Calculated properties

| Compound | Symmetry | Functional | Bulk elastic modulus [GPa] |
|---|---|---|---|
| CdHg3MgSe5 | Imm2 | PET-MAD-S 1.6 (machine-learned potential) | 47 |